amorphous form of InGaZnO4, Ga atom (neighbours O at 1.82, 1.85, 1.86 and 1.88 Å; nearest metal Ga at 2.85 Å; 4.36 Å from the defect) at an O vacancy (charge +1; the missing O was bonded to 1 In, 1 Ga and 1 Zn; nearest metals Ga at 1.8 Å, In at 2.1 Å, Zn at 2.7 Å, Zn at 3.0 Å and Ga at 3.4 Å) / r2SCAN (remark: a learned potential made the glass; this form is never the stable one in HSE06) / integrated s spin density within the atom's PAW sphere 0.004 electrons / p component of the local spin magnetization in the PAW sphere 0.004 electrons / d-orbital spin population in the atom's PAW sphere 0.002 electrons